Relaxed structures from a DFT study of Hf at the Σ5 (210)[001] symmetric tilt grain boundary in fcc Cu

They can include metastable forms and reference structures, such as a clean host or a free molecule. Learned potentials proposed many of the starting structures, and made any amorphous part.

A periodic cell (Cu179Hf), relaxed in r2SCAN with the first 30 atoms held:
180
Lattice="10.727 0 0 3.5757 7.9954 0 0 0 24.6857" pbc="T T T"
Cu 2.682 3.903 0
Cu 6.257 3.903 0
Cu 9.833 3.903 0
Cu 4.47 7.901 0
Cu 8.045 7.901 0
Cu 11.621 7.901 0
Cu 4.47 2.358 1.133
Cu 8.045 2.358 1.133
Cu 11.621 2.358 1.133
Cu 6.257 6.355 1.133
Cu 9.833 6.355 1.133
Cu 13.409 6.355 1.133
Cu 2.682 0.771 1.672
Cu 6.257 0.771 1.672
Cu 9.833 0.771 1.672
Cu 4.47 4.769 1.672
Cu 8.045 4.769 1.672
Cu 11.621 4.769 1.672
Cu 2.682 0.771 23.013
Cu 6.257 0.771 23.013
Cu 9.833 0.771 23.013
Cu 4.47 4.769 23.013
Cu 8.045 4.769 23.013
Cu 11.621 4.769 23.013
Cu 4.47 2.358 23.553
Cu 8.045 2.358 23.553
Cu 11.621 2.358 23.553
Cu 6.257 6.355 23.553
Cu 9.833 6.355 23.553
Cu 13.409 6.355 23.553
Cu 2.683 3.216 2.56
Cu 6.257 3.217 2.559
Cu 9.833 3.216 2.558
Cu 4.468 7.216 2.557
Cu 8.047 7.218 2.556
Cu 11.62 7.215 2.557
Cu 0.892 1.586 3.401
Cu 4.472 1.588 3.403
Cu 8.045 1.587 3.404
Cu 2.683 5.585 3.4
Cu 6.255 5.586 3.398
Cu 9.833 5.586 3.4
Cu 8.045 4.011 4.149
Cu 11.619 4.012 4.143
Cu 2.681 0.015 4.151
Cu 6.26 0.013 4.153
Cu 9.829 0.014 4.153
Cu 4.47 4.012 4.151
Cu 2.682 2.421 4.963
Cu 6.259 2.418 4.965
Cu 9.829 2.419 4.967
Cu 4.467 6.424 4.96
Cu 8.042 6.421 4.955
Cu 11.625 6.416 4.961
Cu 0.89 0.827 5.778
Cu 4.472 0.824 5.778
Cu 8.044 0.819 5.787
Cu 2.681 4.821 5.771
Cu 6.256 4.826 5.767
Cu 9.83 4.826 5.771
Cu 4.475 3.231 6.549
Cu 8.041 3.232 6.547
Cu 11.618 3.24 6.536
Cu 9.834 7.225 6.547
Cu 6.254 7.24 6.55
Cu 13.408 7.231 6.56
Cu 2.682 1.647 7.363
Cu 6.262 1.629 7.377
Cu 9.824 1.639 7.372
Cu 4.476 5.642 7.353
Cu 8.036 5.642 7.353
Cu 11.62 5.635 7.372
Cu 4.479 0.05 8.166
Cu 8.038 0.032 8.191
Cu 0.887 0.064 8.177
Cu 6.26 4.04 8.157
Cu 2.691 4.056 8.157
Cu 9.817 4.055 8.153
Cu 4.489 2.459 8.933
Cu 8.03 2.459 8.938
Cu 11.613 2.49 8.928
Cu 6.252 6.5 8.928
Cu 9.824 6.468 8.933
Cu 13.417 6.465 8.94
Cu 4.532 4.867 9.732
Cu 7.982 4.88 9.737
Cu 6.254 0.824 9.815
Cu 9.848 0.838 9.789
Cu 2.667 0.88 9.768
Cu 11.617 4.852 9.786
Cu 2.78 3.386 10.585
Cu 9.735 3.384 10.578
Cu 7.988 7.298 10.638
Cu 6.26 3.249 10.659
Cu 4.509 7.295 10.659
Cu 11.628 7.253 10.685
Cu 4.421 1.693 11.238
Cu 8.091 1.673 11.228
Cu 2.765 5.726 11.227
Cu 6.25 5.666 11.246
Cu 9.746 5.756 11.219
Hf 0.894 1.879 11.508
Cu 6.229 0.093 12.349
Cu 8.045 4.025 12.338
Cu 11.596 4.432 12.283
Cu 4.487 4.051 12.359
Cu 6.291 7.966 12.426
Cu 13.394 7.962 12.416
Cu 4.446 1.542 13.508
Cu 8.065 1.517 13.496
Cu 6.324 5.444 13.513
Cu 2.683 5.484 13.51
Cu 9.764 5.509 13.493
Cu 0.883 1.2 13.812
Cu 2.522 3.043 13.852
Cu 9.967 3.046 13.851
Cu 6.271 3.067 14.025
Cu 11.569 7.066 14.003
Cu 4.508 6.909 14.065
Cu 8.06 7.099 14.067
Cu 6.258 0.671 14.927
Cu 4.459 4.577 14.912
Cu 8.079 4.605 14.939
Cu 11.592 4.669 14.921
Cu 2.774 0.636 15.015
Cu 9.724 0.613 15.002
Cu 4.474 2.293 15.787
Cu 8.046 2.296 15.775
Cu 11.612 2.346 15.827
Cu 6.279 6.269 15.778
Cu 9.825 6.288 15.776
Cu 13.394 6.273 15.773
Cu 2.68 3.881 16.506
Cu 6.262 3.877 16.52
Cu 9.827 3.881 16.527
Cu 4.467 7.89 16.494
Cu 11.581 7.866 16.549
Cu 8.079 7.874 16.56
Cu 6.261 1.499 17.35
Cu 4.471 5.491 17.314
Cu 8.047 5.482 17.343
Cu 11.616 5.477 17.335
Cu 2.684 1.502 17.355
Cu 9.824 1.496 17.35
Cu 4.469 3.115 18.147
Cu 6.255 7.109 18.137
Cu 13.408 7.106 18.133
Cu 8.043 3.106 18.154
Cu 11.621 3.115 18.169
Cu 9.833 7.097 18.164
Cu 0.892 0.715 18.919
Cu 4.471 0.721 18.932
Cu 8.044 0.716 18.932
Cu 2.687 4.716 18.914
Cu 6.254 4.717 18.915
Cu 9.83 4.71 18.929
Cu 2.683 2.337 19.74
Cu 6.256 2.338 19.738
Cu 9.832 2.333 19.742
Cu 4.469 6.331 19.718
Cu 8.039 6.332 19.733
Cu 11.626 6.327 19.729
Cu 4.471 3.945 20.54
Cu 8.042 3.946 20.543
Cu 11.623 3.947 20.546
Cu 6.256 7.942 20.537
Cu 9.833 7.942 20.545
Cu 13.41 7.94 20.536
Cu 0.895 1.537 21.293
Cu 4.469 1.538 21.296
Cu 8.045 1.538 21.296
Cu 2.688 5.535 21.288
Cu 6.253 5.537 21.289
Cu 9.833 5.537 21.291
Cu 2.683 3.19 22.133
Cu 6.257 3.191 22.132
Cu 9.833 3.19 22.13
Cu 4.47 7.186 22.125
Cu 8.044 7.186 22.128
Cu 11.622 7.184 22.127

A slab (Cu179Hf), relaxed in r2SCAN with the first 30 atoms held:
180
Lattice="10.727 0 0 3.5757 7.9954 0 0 0 36.25" pbc="T T F"
Cu 2.678 0.809 16.051
Cu 6.254 0.809 16.051
Cu 9.829 0.809 16.051
Cu 4.466 4.806 16.051
Cu 8.042 4.806 16.051
Cu 11.617 4.806 16.051
Cu 4.466 2.399 16.594
Cu 8.042 2.399 16.594
Cu 11.617 2.399 16.594
Cu 6.254 6.396 16.594
Cu 9.829 6.396 16.594
Cu 13.405 6.396 16.594
Cu 2.678 3.949 17.728
Cu 6.254 3.949 17.728
Cu 9.829 3.949 17.728
Cu 4.466 7.947 17.728
Cu 8.042 7.947 17.728
Cu 11.617 7.947 17.728
Cu 4.466 2.401 18.861
Cu 8.042 2.401 18.861
Cu 11.617 2.401 18.861
Cu 6.254 6.399 18.861
Cu 9.829 6.399 18.861
Cu 13.405 6.399 18.861
Cu 2.678 0.811 19.405
Cu 6.254 0.811 19.405
Cu 9.829 0.811 19.405
Cu 4.466 4.809 19.405
Cu 8.042 4.809 19.405
Cu 11.617 4.809 19.405
Cu 0.887 1.621 6.487
Cu 4.462 1.62 6.487
Cu 8.039 1.62 6.489
Cu 2.675 5.618 6.489
Cu 6.251 5.618 6.489
Cu 9.825 5.618 6.489
Cu 2.675 3.202 7.161
Cu 6.25 3.202 7.162
Cu 9.827 3.202 7.162
Cu 4.463 7.2 7.162
Cu 8.038 7.2 7.163
Cu 11.614 7.2 7.162
Cu 2.675 0.786 7.91
Cu 6.25 0.786 7.91
Cu 9.827 0.787 7.91
Cu 4.463 4.784 7.911
Cu 8.038 4.784 7.912
Cu 11.614 4.784 7.911
Cu 4.463 2.42 8.765
Cu 8.039 2.42 8.765
Cu 11.615 2.42 8.765
Cu 6.251 6.418 8.767
Cu 9.827 6.418 8.766
Cu 13.402 6.418 8.766
Cu 0.888 0.016 9.559
Cu 4.463 0.015 9.559
Cu 8.039 0.016 9.558
Cu 2.676 4.013 9.559
Cu 6.251 4.013 9.559
Cu 9.827 4.014 9.559
Cu 2.676 1.604 10.348
Cu 6.252 1.605 10.348
Cu 9.828 1.605 10.349
Cu 4.464 5.603 10.35
Cu 8.04 5.603 10.35
Cu 11.616 5.603 10.35
Cu 4.465 3.204 11.156
Cu 8.04 3.205 11.156
Cu 11.616 3.205 11.157
Cu 6.252 7.202 11.159
Cu 9.829 7.202 11.157
Cu 13.404 7.202 11.157
Cu 0.889 0.81 11.953
Cu 4.464 0.81 11.952
Cu 8.04 0.81 11.95
Cu 2.677 4.808 11.952
Cu 6.252 4.807 11.951
Cu 9.828 4.808 11.951
Cu 2.677 2.415 12.754
Cu 6.252 2.415 12.755
Cu 9.828 2.415 12.755
Cu 4.464 6.413 12.756
Cu 8.04 6.413 12.756
Cu 11.616 6.413 12.757
Cu 2.677 0.017 13.565
Cu 6.253 0.016 13.563
Cu 9.828 0.016 13.564
Cu 4.465 4.013 13.563
Cu 8.04 4.014 13.563
Cu 11.616 4.014 13.564
Cu 0.889 1.601 14.328
Cu 4.465 1.601 14.327
Cu 8.04 1.6 14.326
Cu 2.678 5.598 14.328
Cu 6.253 5.599 14.327
Cu 9.828 5.598 14.327
Cu 2.679 3.239 15.16
Cu 6.254 3.24 15.161
Cu 9.829 3.24 15.162
Cu 4.466 7.238 15.162
Cu 8.042 7.238 15.161
Cu 11.617 7.238 15.164
Cu 2.677 3.246 20.281
Cu 6.255 3.246 20.294
Cu 9.83 3.242 20.292
Cu 4.465 7.241 20.296
Cu 8.041 7.239 20.296
Cu 11.618 7.24 20.293
Cu 0.886 1.602 21.134
Cu 4.469 1.603 21.132
Cu 8.042 1.604 21.132
Cu 2.685 5.598 21.134
Cu 6.25 5.604 21.137
Cu 9.826 5.6 21.13
Cu 2.677 0.021 21.897
Cu 6.257 0.02 21.886
Cu 9.826 0.017 21.889
Cu 4.465 4.016 21.89
Cu 8.041 4.024 21.886
Cu 11.617 4.02 21.886
Cu 2.675 2.427 22.674
Cu 6.258 2.422 22.703
Cu 9.825 2.421 22.698
Cu 4.463 6.418 22.712
Cu 8.038 6.422 22.707
Cu 11.619 6.41 22.691
Cu 0.876 0.815 23.509
Cu 4.474 0.818 23.506
Cu 8.043 0.817 23.512
Cu 2.671 4.804 23.522
Cu 6.253 4.816 23.513
Cu 9.833 4.81 23.509
Cu 4.467 3.22 24.291
Cu 8.046 3.219 24.293
Cu 11.608 3.218 24.29
Cu 6.245 7.223 24.317
Cu 9.859 7.203 24.278
Cu 13.378 7.199 24.287
Cu 2.675 1.633 25.06
Cu 6.264 1.614 25.107
Cu 9.817 1.618 25.113
Cu 4.446 5.6 25.116
Cu 8.053 5.628 25.095
Cu 11.62 5.613 25.126
Cu 4.518 0.003 25.888
Cu 8.039 0.031 25.926
Cu 2.667 3.994 25.946
Cu 6.28 4.014 25.893
Cu 9.812 4.042 25.903
Cu 4.409 7.987 25.898
Cu 8.043 2.447 26.712
Cu 4.511 2.493 26.706
Cu 11.563 2.476 26.7
Cu 6.256 6.364 26.69
Cu 9.834 6.438 26.723
Cu 13.391 6.432 26.733
Cu 6.223 0.87 27.534
Cu 9.847 0.854 27.538
Cu 11.61 4.848 27.526
Cu 4.444 4.872 27.521
Cu 8.065 4.858 27.509
Hf 2.679 0.817 27.605
Cu 11.601 7.241 28.335
Cu 9.827 3.236 28.371
Cu 6.252 3.28 28.364
Cu 2.678 3.287 28.451
Cu 4.382 7.167 28.523
Cu 8.133 7.18 28.49
Cu 8.023 1.692 29.107
Cu 6.275 5.698 29.109
Cu 9.896 5.619 29.16
Cu 2.577 5.655 29.185
Cu 0.811 1.641 29.272
Cu 4.546 1.699 29.268
Cu 6.348 0.07 29.845
Cu 8.046 4.096 29.797
Cu 4.487 4.162 29.816
Cu 9.701 0.085 29.851
Cu 11.585 4.024 29.858
Cu 2.701 0.067 30.002

A slab (Cu179Hf), relaxed in r2SCAN with the first 30 atoms held:
180
Lattice="10.727 0 0 3.5757 7.9954 0 0 0 36.25" pbc="T T F"
Cu 2.678 0.809 16.051
Cu 6.254 0.809 16.051
Cu 9.829 0.809 16.051
Cu 4.466 4.806 16.051
Cu 8.042 4.806 16.051
Cu 11.617 4.806 16.051
Cu 4.466 2.399 16.594
Cu 8.042 2.399 16.594
Cu 11.617 2.399 16.594
Cu 6.254 6.396 16.594
Cu 9.829 6.396 16.594
Cu 13.405 6.396 16.594
Cu 2.678 3.949 17.728
Cu 6.254 3.949 17.728
Cu 9.829 3.949 17.728
Cu 4.466 7.947 17.728
Cu 8.042 7.947 17.728
Cu 11.617 7.947 17.728
Cu 4.466 2.401 18.861
Cu 8.042 2.401 18.861
Cu 11.617 2.401 18.861
Cu 6.254 6.399 18.861
Cu 9.829 6.399 18.861
Cu 13.405 6.399 18.861
Cu 2.678 0.811 19.405
Cu 6.254 0.811 19.405
Cu 9.829 0.811 19.405
Cu 4.466 4.809 19.405
Cu 8.042 4.809 19.405
Cu 11.617 4.809 19.405
Cu 0.888 1.622 6.485
Cu 4.464 1.622 6.486
Cu 8.04 1.622 6.485
Cu 2.676 5.619 6.485
Cu 6.252 5.62 6.485
Cu 9.827 5.62 6.485
Cu 2.676 3.204 7.159
Cu 6.251 3.203 7.158
Cu 9.827 3.203 7.159
Cu 4.464 7.201 7.159
Cu 8.04 7.201 7.159
Cu 11.615 7.201 7.159
Cu 2.676 0.788 7.909
Cu 6.252 0.788 7.908
Cu 9.827 0.788 7.908
Cu 4.464 4.786 7.908
Cu 8.039 4.785 7.908
Cu 11.615 4.785 7.909
Cu 4.464 2.422 8.764
Cu 8.04 2.421 8.763
Cu 11.616 2.422 8.764
Cu 6.252 6.419 8.764
Cu 9.828 6.42 8.764
Cu 13.403 6.419 8.764
Cu 0.888 0.017 9.558
Cu 4.464 0.017 9.557
Cu 8.04 0.017 9.557
Cu 2.677 4.015 9.557
Cu 6.252 4.015 9.557
Cu 9.828 4.015 9.557
Cu 2.677 1.606 10.348
Cu 6.253 1.606 10.348
Cu 9.829 1.606 10.347
Cu 4.465 5.604 10.348
Cu 8.041 5.604 10.347
Cu 11.616 5.604 10.348
Cu 4.466 3.206 11.156
Cu 8.041 3.206 11.155
Cu 11.617 3.206 11.155
Cu 6.253 7.204 11.156
Cu 9.829 7.204 11.156
Cu 13.405 7.204 11.156
Cu 6.253 4.809 11.95
Cu 0.889 0.812 11.951
Cu 4.466 0.812 11.95
Cu 8.041 0.811 11.95
Cu 2.677 4.809 11.951
Cu 9.829 4.809 11.95
Cu 2.677 2.417 12.756
Cu 6.253 2.417 12.755
Cu 9.828 2.417 12.754
Cu 4.465 6.415 12.755
Cu 8.041 6.415 12.755
Cu 11.616 6.415 12.756
Cu 2.678 0.018 13.563
Cu 6.253 0.018 13.563
Cu 9.828 0.017 13.563
Cu 4.465 4.015 13.563
Cu 8.041 4.015 13.562
Cu 11.616 4.015 13.562
Cu 0.889 1.602 14.325
Cu 4.465 1.602 14.326
Cu 8.041 1.602 14.326
Cu 2.677 5.599 14.326
Cu 6.254 5.6 14.325
Cu 9.829 5.599 14.326
Cu 2.678 3.241 15.162
Cu 6.254 3.242 15.162
Cu 9.829 3.241 15.16
Cu 4.466 7.239 15.162
Cu 8.042 7.239 15.161
Cu 11.617 7.239 15.163
Cu 2.676 3.242 20.293
Cu 6.255 3.241 20.294
Cu 9.828 3.239 20.292
Cu 4.463 7.238 20.291
Cu 8.042 7.239 20.293
Cu 11.617 7.237 20.291
Cu 0.886 1.6 21.135
Cu 4.466 1.605 21.132
Cu 8.039 1.601 21.134
Cu 2.673 5.599 21.133
Cu 6.257 5.598 21.134
Cu 9.826 5.597 21.131
Cu 2.675 0.017 21.879
Cu 6.256 0.017 21.884
Cu 9.822 0.016 21.89
Cu 4.464 4.019 21.886
Cu 8.042 4.014 21.89
Cu 11.611 4.014 21.886
Cu 2.673 2.419 22.698
Cu 6.254 2.419 22.703
Cu 9.823 2.416 22.706
Cu 4.46 6.418 22.695
Cu 8.045 6.415 22.704
Cu 11.609 6.412 22.702
Cu 0.883 0.809 23.509
Cu 4.467 0.81 23.491
Cu 8.035 0.812 23.515
Cu 2.667 4.811 23.508
Cu 6.255 4.809 23.508
Cu 9.826 4.803 23.513
Cu 4.462 3.22 24.288
Cu 8.038 3.214 24.305
Cu 11.61 3.21 24.295
Cu 6.257 7.206 24.279
Cu 9.824 7.203 24.297
Cu 13.392 7.212 24.296
Cu 2.693 1.607 25.081
Cu 6.235 1.609 25.096
Cu 9.818 1.619 25.109
Cu 4.463 5.618 25.09
Cu 8.048 5.604 25.113
Cu 11.598 5.607 25.112
Cu 0.905 0.021 25.896
Cu 4.471 0.012 25.89
Cu 8.002 -0.001 25.921
Cu 2.666 4.015 25.892
Cu 6.248 4.019 25.907
Cu 9.833 3.998 25.954
Cu 4.457 2.445 26.686
Cu 8.002 2.404 26.712
Cu 11.647 2.407 26.706
Cu 6.249 6.445 26.671
Cu 9.822 6.41 26.736
Cu 13.402 6.422 26.67
Cu 9.812 0.754 27.424
Cu 2.712 0.837 27.497
Cu 6.209 0.825 27.515
Cu 8.015 4.836 27.523
Cu 4.455 4.887 27.474
Cu 11.635 4.891 27.542
Cu 6.203 3.246 28.331
Cu 2.695 3.287 28.311
Cu 8.033 7.193 28.311
Cu 4.501 7.314 28.377
Cu 11.577 7.256 28.44
Hf 9.846 3.098 28.606
Cu 4.425 1.675 29.108
Cu 6.19 5.674 29.056
Cu 2.741 5.791 29.076
Cu 7.79 1.616 29.237
Cu 9.807 5.659 29.209
Cu 1.19 1.65 29.275
Cu 9.853 0.364 29.759
Cu 4.431 4.102 29.78
Cu 6.073 0.027 29.875
Cu 7.841 4.117 29.912
Cu 11.832 4.184 29.915
Cu 6.406 7.961 29.868

A slab (Cu179Hf), relaxed in r2SCAN with the first 30 atoms held:
180
Lattice="10.727 0 0 3.5757 7.9954 0 0 0 36.25" pbc="T T F"
Cu 2.678 0.809 16.051
Cu 6.254 0.809 16.051
Cu 9.829 0.809 16.051
Cu 4.466 4.806 16.051
Cu 8.042 4.806 16.051
Cu 11.617 4.806 16.051
Cu 4.466 2.399 16.594
Cu 8.042 2.399 16.594
Cu 11.617 2.399 16.594
Cu 6.254 6.396 16.594
Cu 9.829 6.396 16.594
Cu 13.405 6.396 16.594
Cu 2.678 3.949 17.728
Cu 6.254 3.949 17.728
Cu 9.829 3.949 17.728
Cu 4.466 7.947 17.728
Cu 8.042 7.947 17.728
Cu 11.617 7.947 17.728
Cu 4.466 2.401 18.861
Cu 8.042 2.401 18.861
Cu 11.617 2.401 18.861
Cu 6.254 6.399 18.861
Cu 9.829 6.399 18.861
Cu 13.405 6.399 18.861
Cu 2.678 0.811 19.405
Cu 6.254 0.811 19.405
Cu 9.829 0.811 19.405
Cu 4.466 4.809 19.405
Cu 8.042 4.809 19.405
Cu 11.617 4.809 19.405
Cu 1.012 1.471 6.394
Cu 7.929 1.48 6.404
Cu 4.444 1.669 6.483
Cu 2.69 5.619 6.481
Cu 6.255 5.607 6.475
Cu 9.803 5.888 6.453
Hf 9.832 3.27 6.852
Cu 2.607 3.212 7.119
Cu 6.312 3.194 7.123
Cu 4.485 7.156 7.17
Cu 11.672 7.2 7.184
Cu 7.955 7.256 7.162
Cu 9.854 0.77 7.841
Cu 6.214 0.768 7.924
Cu 4.469 4.745 7.888
Cu 8.024 4.859 7.919
Cu 11.628 4.858 7.923
Cu 2.683 0.809 7.97
Cu 8.052 2.415 8.723
Cu 11.602 2.428 8.73
Cu 4.466 2.428 8.762
Cu 6.225 6.425 8.784
Cu 9.817 6.442 8.795
Cu 13.441 6.416 8.789
Cu 2.675 4.002 9.549
Cu 6.259 4.002 9.544
Cu 9.826 4.013 9.511
Cu 0.888 0.036 9.568
Cu 4.454 0.016 9.584
Cu 8.05 0.021 9.552
Cu 6.256 1.6 10.348
Cu 9.826 1.61 10.317
Cu 4.469 5.591 10.349
Cu 2.675 1.613 10.368
Cu 8.036 5.603 10.355
Cu 11.618 5.61 10.351
Cu 8.046 3.202 11.146
Cu 4.468 3.201 11.153
Cu 11.608 3.21 11.152
Cu 6.245 7.2 11.168
Cu 9.831 7.208 11.175
Cu 13.41 7.201 11.162
Cu 8.05 0.807 11.945
Cu 2.678 4.8 11.946
Cu 6.254 4.8 11.946
Cu 9.826 4.805 11.946
Cu 0.881 0.811 11.954
Cu 4.464 0.808 11.963
Cu 6.258 2.411 12.748
Cu 9.828 2.412 12.742
Cu 2.672 2.415 12.755
Cu 4.464 6.409 12.759
Cu 8.04 6.412 12.757
Cu 11.617 6.408 12.755
Cu 2.674 0.014 13.572
Cu 6.258 0.016 13.573
Cu 9.828 0.014 13.569
Cu 4.468 4.01 13.561
Cu 8.042 4.011 13.56
Cu 11.614 4.012 13.563
Cu 0.887 1.601 14.328
Cu 4.467 1.602 14.325
Cu 8.042 1.6 14.324
Cu 2.678 5.595 14.323
Cu 6.254 5.593 14.325
Cu 9.828 5.596 14.327
Cu 2.678 3.24 15.159
Cu 6.256 3.237 15.159
Cu 9.829 3.237 15.157
Cu 4.465 7.236 15.164
Cu 8.041 7.237 15.162
Cu 11.618 7.235 15.161
Cu 2.678 3.241 20.294
Cu 6.254 3.241 20.295
Cu 9.829 3.241 20.294
Cu 4.466 7.239 20.294
Cu 8.042 7.239 20.295
Cu 11.616 7.239 20.293
Cu 0.889 1.602 21.133
Cu 4.466 1.603 21.134
Cu 8.04 1.602 21.134
Cu 2.677 5.6 21.133
Cu 6.254 5.601 21.134
Cu 9.828 5.6 21.133
Cu 2.677 0.019 21.886
Cu 6.252 0.019 21.887
Cu 9.827 0.019 21.885
Cu 4.464 4.017 21.885
Cu 8.04 4.016 21.887
Cu 11.615 4.016 21.886
Cu 2.675 2.418 22.703
Cu 6.251 2.418 22.704
Cu 9.827 2.418 22.704
Cu 4.463 6.415 22.703
Cu 8.039 6.416 22.704
Cu 11.614 6.416 22.703
Cu 0.887 0.81 23.508
Cu 4.463 0.811 23.509
Cu 8.039 0.811 23.509
Cu 2.675 4.808 23.508
Cu 6.251 4.808 23.508
Cu 9.827 4.808 23.509
Cu 4.463 3.211 24.292
Cu 8.039 3.211 24.294
Cu 11.614 3.211 24.293
Cu 6.251 7.209 24.293
Cu 9.826 7.209 24.294
Cu 13.402 7.209 24.292
Cu 2.674 1.608 25.104
Cu 6.25 1.608 25.105
Cu 9.826 1.608 25.105
Cu 4.462 5.605 25.104
Cu 8.038 5.606 25.104
Cu 11.614 5.606 25.104
Cu 0.886 0.005 25.907
Cu 4.461 0.005 25.907
Cu 8.037 0.005 25.907
Cu 2.674 4.003 25.906
Cu 6.249 4.003 25.906
Cu 9.825 4.003 25.907
Cu 4.46 2.417 26.695
Cu 8.037 2.417 26.697
Cu 11.612 2.418 26.697
Cu 6.248 6.415 26.696
Cu 9.824 6.415 26.697
Cu 13.4 6.415 26.696
Cu 2.672 0.822 27.492
Cu 6.248 0.822 27.492
Cu 9.824 0.822 27.492
Cu 4.46 4.82 27.491
Cu 8.036 4.82 27.492
Cu 11.612 4.82 27.491
Cu 2.672 3.188 28.346
Cu 6.247 3.187 28.346
Cu 9.823 3.188 28.347
Cu 4.46 7.185 28.347
Cu 8.035 7.185 28.347
Cu 11.611 7.185 28.347
Cu 0.884 1.606 29.093
Cu 4.46 1.606 29.092
Cu 8.036 1.606 29.092
Cu 2.672 5.604 29.092
Cu 6.247 5.604 29.092
Cu 9.823 5.604 29.092
Cu 2.672 0.025 29.771
Cu 6.248 0.025 29.771
Cu 9.823 0.025 29.771
Cu 4.459 4.023 29.77
Cu 8.036 4.023 29.77
Cu 11.611 4.023 29.77
